DFT results

Within DFT-r2SCAN, K3(B12H12)Cl (R-3m) is found to have a volume of 11.1 Å^3/atom.